First-principles data

Crystal; Symmetry; Case; Functional; Remark; Result
ordered W₀.₅Mo₀.₅OS; Pmc2₁; temperature: 300; r2SCAN+rVV10; -; "highest principal lattice thermal conductivity (LTC) at room temperature from an r2SCAN phonon BTE calculation 109.93 W/(m·K); κL (avg., isotopically pure, 300 K, r2SCAN-BTE) 67.01 W/(m·K); four-phonon (4ph) share of scattering among the phonons responsible for heat transport at room temperature from the Peierls–Boltzmann equation in r2SCAN 1.0 %; Λ50 at room temperature (phonon BTE, r2SCAN) 198.2 nm; a-axis lattice thermal conductivity at room temperature (r2SCAN, phonon BTE) 109.93 W/(m·K); r2SCAN lattice thermal conductivity κL in the b direction at room temperature from the phonon Boltzmann equation 73.87 W/(m·K)"
LuTe₂; C2/m; temperature: 300; r²SCAN; -; "highest principal lattice thermal conductivity (LTC) at room temperature from an r2SCAN phonon BTE calculation 4.49 W/(m·K); κL (avg., isotopically pure, 300 K, r2SCAN-BTE) 3.51 W/(m·K); four-phonon (4ph) share of scattering among the phonons responsible for heat transport at room temperature from the Peierls–Boltzmann equation in r2SCAN 9.9 %; Λ50 at room temperature (phonon BTE, r2SCAN) 31.0 nm; a-axis lattice thermal conductivity at room temperature (r2SCAN, phonon BTE) 1.54 W/(m·K); r2SCAN lattice thermal conductivity κL in the b direction at room temperature from the phonon Boltzmann equation 4.42 W/(m·K)"
Ag₂MgSiTe₄; I-4; temperature: 300; r²SCAN; -; "highest principal lattice thermal conductivity (LTC) at room temperature from an r2SCAN phonon BTE calculation 1.00 W/(m·K); κL (avg., isotopically pure, 300 K, r2SCAN-BTE) 1.01 W/(m·K); four-phonon contribution to the total scattering rate of heat-carrying phonons at room temperature (r2SCAN) 26 %; Λ50 at room temperature (phonon BTE, r2SCAN) 58.1 nm; a-axis lattice thermal conductivity at room temperature (r2SCAN, phonon BTE) 1.00 W/(m·K); r2SCAN lattice thermal conductivity κL in the b direction at room temperature from the phonon Boltzmann equation 1.00 W/(m·K)"
CdBe₄Te₅; P-4m2; temperature: 300; r2SCAN+rVV10; -; "highest principal lattice thermal conductivity (LTC) at room temperature from an r2SCAN phonon BTE calculation 14.14 W/(m·K); κL (avg., isotopically pure, 300 K, r2SCAN-BTE) 12.20 W/(m·K); four-phonon (4ph) share of scattering among the phonons responsible for heat transport at room temperature from the Peierls–Boltzmann equation in r2SCAN 10.1 %; Λ50 at room temperature (phonon BTE, r2SCAN) 55.3 nm; a-axis lattice thermal conductivity at room temperature (r2SCAN, phonon BTE) 14.14 W/(m·K); r2SCAN lattice thermal conductivity κL in the b direction at room temperature from the phonon Boltzmann equation 14.14 W/(m·K)"
Al₄Si₃O₁₂; I-42d; temperature: 300; r²SCAN; -; "highest principal lattice thermal conductivity (LTC) at room temperature from an r2SCAN phonon BTE calculation 24.18 W/(m·K); κL (avg., isotopically pure, 300 K, r2SCAN-BTE) 21.64 W/(m·K); four-phonon (4ph) share of scattering among the phonons responsible for heat transport at room temperature from the Peierls–Boltzmann equation in r2SCAN 1.5 %; Λ50 at room temperature (phonon BTE, r2SCAN) 89.3 nm; a-axis lattice thermal conductivity at room temperature (r2SCAN, phonon BTE) 24.18 W/(m·K); r2SCAN lattice thermal conductivity κL in the b direction at room temperature from the phonon Boltzmann equation 24.18 W/(m·K)"
MnGe₃O₈; Immm; temperature: 300; r²SCAN; without scattering by spins; "highest principal lattice thermal conductivity (LTC) at room temperature from an r2SCAN phonon BTE calculation 50.25 W/(m·K); κL (avg., isotopically pure, 300 K, r2SCAN-BTE) 40.68 W/(m·K); a-axis lattice thermal conductivity at room temperature (r2SCAN, phonon BTE) 35.09 W/(m·K); r2SCAN lattice thermal conductivity κL in the b direction at room temperature from the phonon Boltzmann equation 31.84 W/(m·K); κph ∥ c (300 K, BTE, r2SCAN) 50.25 W/(m·K)"
AuIn₃Te₅; R3; temperature: 300; r2SCAN+rVV10; -; "highest principal lattice thermal conductivity (LTC) at room temperature from an r2SCAN phonon BTE calculation 0.32 W/(m·K); κL (avg., isotopically pure, 300 K, r2SCAN-BTE) 0.31 W/(m·K); four-phonon (4ph) share of scattering among the phonons responsible for heat transport at room temperature from the Peierls–Boltzmann equation in r2SCAN 14.6 %; Λ50 at room temperature (phonon BTE, r2SCAN) 38.3 nm; a-axis lattice thermal conductivity at room temperature (r2SCAN, phonon BTE) 0.31 W/(m·K); r2SCAN lattice thermal conductivity κL in the b direction at room temperature from the phonon Boltzmann equation 0.31 W/(m·K)"
ZrAuGa; F-43m; temperature: 300; r²SCAN; -; "highest principal lattice thermal conductivity (LTC) at room temperature from an r2SCAN phonon BTE calculation 15.56 W/(m·K); κL (avg., isotopically pure, 300 K, r2SCAN-BTE) 15.76 W/(m·K); four-phonon (4ph) share of scattering among the phonons responsible for heat transport at room temperature from the Peierls–Boltzmann equation in r2SCAN 5.9 %; Λ50 at room temperature (phonon BTE, r2SCAN) 193.8 nm; a-axis lattice thermal conductivity at room temperature (r2SCAN, phonon BTE) 15.56 W/(m·K); r2SCAN lattice thermal conductivity κL in the b direction at room temperature from the phonon Boltzmann equation 15.56 W/(m·K)"
SrAl₂Te₄; I422; temperature: 300; r2SCAN+rVV10; -; "highest principal lattice thermal conductivity (LTC) at room temperature from an r2SCAN phonon BTE calculation 2.95 W/(m·K); κL (avg., isotopically pure, 300 K, r2SCAN-BTE) 1.70 W/(m·K); four-phonon (4ph) share of scattering among the phonons responsible for heat transport at room temperature from the Peierls–Boltzmann equation in r2SCAN 13.0 %; Λ50 at room temperature (phonon BTE, r2SCAN) 13.8 nm; a-axis lattice thermal conductivity at room temperature (r2SCAN, phonon BTE) 1.04 W/(m·K); r2SCAN lattice thermal conductivity κL in the b direction at room temperature from the phonon Boltzmann equation 1.04 W/(m·K)"
BeSiP₂; C222; temperature: 300; r²SCAN; -; "highest principal lattice thermal conductivity (LTC) at room temperature from an r2SCAN phonon BTE calculation 119.28 W/(m·K); κL (avg., isotopically pure, 300 K, r2SCAN-BTE) 115.56 W/(m·K); four-phonon (4ph) share of scattering among the phonons responsible for heat transport at room temperature from the Peierls–Boltzmann equation in r2SCAN 5.4 %; Λ50 at room temperature (phonon BTE, r2SCAN) 641.3 nm; a-axis lattice thermal conductivity at room temperature (r2SCAN, phonon BTE) 112.06 W/(m·K); r2SCAN lattice thermal conductivity κL in the b direction at room temperature from the phonon Boltzmann equation 109.07 W/(m·K)"
Cu₃Pd₂PtO₆; Pmna; temperature: 300; r²SCAN; without scattering by spins; "highest principal lattice thermal conductivity (LTC) at room temperature from an r2SCAN phonon BTE calculation 50.70 W/(m·K); κL (avg., isotopically pure, 300 K, r2SCAN-BTE) 44.82 W/(m·K); a-axis lattice thermal conductivity at room temperature (r2SCAN, phonon BTE) 50.70 W/(m·K); r2SCAN lattice thermal conductivity κL in the b direction at room temperature from the phonon Boltzmann equation 29.63 W/(m·K); κph ∥ c (300 K, BTE, r2SCAN) 48.32 W/(m·K)"
Be₂GeO₄; I-42d; temperature: 300; r²SCAN; -; "highest principal lattice thermal conductivity (LTC) at room temperature from an r2SCAN phonon BTE calculation 51.02 W/(m·K); κL (avg., isotopically pure, 300 K, r2SCAN-BTE) 54.90 W/(m·K); four-phonon (4ph) share of scattering among the phonons responsible for heat transport at room temperature from the Peierls–Boltzmann equation in r2SCAN 2.0 %; Λ50 at room temperature (phonon BTE, r2SCAN) 124.1 nm; a-axis lattice thermal conductivity at room temperature (r2SCAN, phonon BTE) 51.02 W/(m·K); r2SCAN lattice thermal conductivity κL in the b direction at room temperature from the phonon Boltzmann equation 51.02 W/(m·K)"
aluminium arsenate (AlAsO₄); P3₂21; -; r²SCAN; -; highest principal lattice thermal conductivity (LTC) at room temperature from an r2SCAN phonon BTE calculation 7.34 W/(m·K)
Cu2ZnIn2S5; Cm; -; r²SCAN; -; "highest principal lattice thermal conductivity (LTC) at room temperature from an r2SCAN phonon BTE calculation 8.69 W/(m·K); κL (avg., isotopically pure, 300 K, r2SCAN-BTE) 8.21 W/(m·K); four-phonon (4ph) share of scattering among the phonons responsible for heat transport at room temperature from the Peierls–Boltzmann equation in r2SCAN 19.3 %; Λ50 at room temperature (phonon BTE, r2SCAN) 180.8 nm; a-axis lattice thermal conductivity at room temperature (r2SCAN, phonon BTE) 8.00 W/(m·K); r2SCAN lattice thermal conductivity κL in the b direction at room temperature from the phonon Boltzmann equation 8.69 W/(m·K)"
Cs2LiBiO3; P21/m; -; r²SCAN; -; highest principal lattice thermal conductivity (LTC) at room temperature from an r2SCAN phonon BTE calculation 1.17 W/(m·K)
LiBe₂AlS₄; P2₁/c; -; r²SCAN; -; highest principal lattice thermal conductivity (LTC) at room temperature from an r2SCAN phonon BTE calculation 20.51 W/(m·K)
Cs₂Li₂TiO₄; P-1; temperature: 300; r²SCAN; -; "highest principal lattice thermal conductivity (LTC) at room temperature from an r2SCAN phonon BTE calculation 1.18 W/(m·K); κL (avg., isotopically pure, 300 K, r2SCAN-BTE) 1.03 W/(m·K); four-phonon (4ph) share of scattering among the phonons responsible for heat transport at room temperature from the Peierls–Boltzmann equation in r2SCAN 14.0 %; Λ50 at room temperature (phonon BTE, r2SCAN) 13.7 nm; a-axis lattice thermal conductivity at room temperature (r2SCAN, phonon BTE) 1.16 W/(m·K); r2SCAN lattice thermal conductivity κL in the b direction at room temperature from the phonon Boltzmann equation 1.12 W/(m·K)"
CuNb₃O₈; P2₁/c; -; r²SCAN; -; highest principal lattice thermal conductivity (LTC) at room temperature from an r2SCAN phonon BTE calculation 2.44 W/(m·K)
TiTaRu₄AlSi; P4/mmm; temperature: 300; r²SCAN; without scattering by electrons; "highest principal lattice thermal conductivity (LTC) at room temperature from an r2SCAN phonon BTE calculation 19.89 W/(m·K); κL (avg., isotopically pure, 300 K, r2SCAN-BTE) 21.52 W/(m·K); a-axis lattice thermal conductivity at room temperature (r2SCAN, phonon BTE) 19.89 W/(m·K); r2SCAN lattice thermal conductivity κL in the b direction at room temperature from the phonon Boltzmann equation 19.89 W/(m·K); κph ∥ c (300 K, BTE, r2SCAN) 16.83 W/(m·K)"
Al₄SiO₈; C2/m; temperature: 300; r²SCAN; -; "highest principal lattice thermal conductivity (LTC) at room temperature from an r2SCAN phonon BTE calculation 41.38 W/(m·K); κL (avg., isotopically pure, 300 K, r2SCAN-BTE) 27.80 W/(m·K); four-phonon (4ph) share of scattering among the phonons responsible for heat transport at room temperature from the Peierls–Boltzmann equation in r2SCAN 3.6 %; Λ50 at room temperature (phonon BTE, r2SCAN) 50.3 nm; a-axis lattice thermal conductivity at room temperature (r2SCAN, phonon BTE) 17.14 W/(m·K); r2SCAN lattice thermal conductivity κL in the b direction at room temperature from the phonon Boltzmann equation 41.38 W/(m·K)"
Lu2Sn2O7; Fd-3m; temperature: 300, grain: 20; r²SCAN; -; "highest principal lattice thermal conductivity (LTC) at room temperature from an r2SCAN phonon BTE calculation 2.30 W/(m·K); κL (avg., isotopically pure, 300 K, r2SCAN-BTE) 2.32 W/(m·K); four-phonon (4ph) share of scattering among the phonons responsible for heat transport at room temperature from the Peierls–Boltzmann equation in r2SCAN 18.0 %; Λ50 at room temperature (phonon BTE, r2SCAN) 19.6 nm; a-axis lattice thermal conductivity at room temperature (r2SCAN, phonon BTE) 2.30 W/(m·K); r2SCAN lattice thermal conductivity κL in the b direction at room temperature from the phonon Boltzmann equation 2.30 W/(m·K)"
Cu₂NiV₂O₈; P2₁/c; temperature: 300; r²SCAN; without scattering by spins; "highest principal lattice thermal conductivity (LTC) at room temperature from an r2SCAN phonon BTE calculation 7.32 W/(m·K); κL (avg., isotopically pure, 300 K, r2SCAN-BTE) 6.10 W/(m·K); a-axis lattice thermal conductivity at room temperature (r2SCAN, phonon BTE) 6.65 W/(m·K); r2SCAN lattice thermal conductivity κL in the b direction at room temperature from the phonon Boltzmann equation 7.32 W/(m·K); κph ∥ c (300 K, BTE, r2SCAN) 5.62 W/(m·K)"
La₃Sc₅O₁₂; Ia-3d; -; r²SCAN; -; highest principal lattice thermal conductivity (LTC) at room temperature from an r2SCAN phonon BTE calculation 3.78 W/(m·K)
BaCaCd2Sn2P4; R3m; temperature: 300; r2SCAN+rVV10; -; "highest principal lattice thermal conductivity (LTC) at room temperature from an r2SCAN phonon BTE calculation 3.23 W/(m·K); κL (avg., isotopically pure, 300 K, r2SCAN-BTE) 2.79 W/(m·K); four-phonon (4ph) share of scattering among the phonons responsible for heat transport at room temperature from the Peierls–Boltzmann equation in r2SCAN 10.5 %; Λ50 at room temperature (phonon BTE, r2SCAN) 21.2 nm; a-axis lattice thermal conductivity at room temperature (r2SCAN, phonon BTE) 3.23 W/(m·K); r2SCAN lattice thermal conductivity κL in the b direction at room temperature from the phonon Boltzmann equation 3.23 W/(m·K)"